Simulation summary

alpha-quartz SiO2 (space group P3221) by DFT-PBE -> energy relative to the C2221 phase 7.25 meV per atom